vdW-DF-cx gives a neutral P-site vacancy (next to 3 Cu) in hexagonal Sr$_{2}$NiCuP$_{2}$ (P$\bar{6}$m2, #187) (24-atom supercell, elemental reference states) (remark: doubtful: it includes the strain energy of another functional's geometry) a formation energy of 3.6 eV.
HSE gives the (11-20) surface of Ta2RuCoSi2 (R-3m) (7.8 Å film) (remark: doubtful: it includes the strain energy of another functional's geometry) a surface energy of 2.1 J/m².
GGA-PBEsol predicts that cubic Li$_{4}$Mg$_{4}$Bi$_{3}$As (P$\bar{4}$3m, #215) has a volume of 24 Å³ per atom.
As measured, undoped As2S3 (monoclinic, P21/c) has a band gap of 2.5 eV. DD-PBE0 gives Cd on the As site (site 2 of 2) in orpiment (As$_{2}$S$_{3}$) (sublattice concentration 1/16) a calculated widest gap near the Fermi level of 1.223 eV, a calculated gap between filled and empty levels of 0.972 eV, a net spin moment of the cell of 1 μB and a largest spin moment on one atom of 0.279 μB.